zirconium monochloride (ZrCl) in P-3m1, trigonal; r2SCAN+rVV10; nearest-neighbour bond length d(Zr–Cl) 2.63 Å
C10H6N6O3 in P-1, triclinic; r2SCAN+rVV10; stiffness coefficient c44 7.9 GPa; stiffness coefficient c55 3.4 GPa; stiffness coefficient c66 7.4 GPa; stiffness coefficient c14 0.2 GPa; stiffness coefficient c15 -0.2 GPa; stiffness coefficient c16 3.2 GPa